DFT results

trigonal ordered WSe1.25Te0.75 (space group P3m1), under uniaxial strain of -0.75% in the [1-100] direction
functional: PET-OMat-S+D3(BJ) (machine-learned potential)
energy relative to the unstrained cell: 0.550 meV/atom
uniaxial stress, positive in tension: -1.123 GPa

rhombohedral ordered Cd0.5Hg0.5Te (space group R3m)
functional: PBE
density: 6.460 g/cm³
mean distance to the nearest neighbour: 2.871 Å
lattice constant a: 4.695 Å
lattice constant c: 22.95 Å
mean distance from the Te site to its 4 nearest neighbours: 2.873 Å